Simulation summary

Calculations on Zr2Ta2Si3Ge [Pm, no. 6] with GGA-PBEsol yield an average nearest-neighbor distance around Zr (CN = 12) of 2.946 Å.